Computed values

aluminum monoxycarbide in I-42d, (110) slab, t_film = 7.8 Å; rVV10; conduction band minimum below the vacuum level 4.1 eV
In7GaSe8 in R3m, sheet, 2 layers; rVV10 (remark: doubtful); conduction band minimum below the vacuum level 5.0 eV
La3CuO6, (110) film, about 10 Å thick (on the ordered crystal's own axes), with S for the outermost O; WC; conduction band minimum below the vacuum level 5.1 eV
BiSeBr, sheet; rev-vdW-DF2 (remark: doubtful); conduction band minimum below the vacuum level 4.8 eV
platinum ditelluride in P6_3mc, isolated sheet, 1 monolayer; rev-vdW-DF2; conduction band minimum below the vacuum level 4.0 eV
bismuth pyrotitanate in C2/m, (110) slab, t_film = 11.2 Å; hybrid DFT (HSE06); conduction band minimum below the vacuum level 3.4 eV
SnI2O6F2 in P2_1, isolated sheet, thickness of 2 layers; r2SCAN+SOC (remark: doubtful); conduction band minimum below the vacuum level 3.5 eV
ZnSbI in Cmcm, isolated sheet, 1 monolayer; PBEsol+D3(BJ); conduction band minimum below the vacuum level 3.9 eV
Rb2NaRhCl6 in P-3m1, (10-10) slab, t_film = 6.0 Å; mBEEF; conduction band minimum below the vacuum level 3.3 eV
cesium borohydride in F-43m, (001) slab, t_film = 14.4 Å; rev-vdW-DF2; conduction band minimum below the vacuum level 1.3 eV
CdHg2S3 in Imm2, (100) surface, 8.3 Å film; DFT (PBEsol); conduction band minimum below the vacuum level 4.7 eV
CdZn4S5 in Imm2, (100) slab, t_film = 5.8 Å; DFT (PBEsol); conduction band minimum below the vacuum level 3.7 eV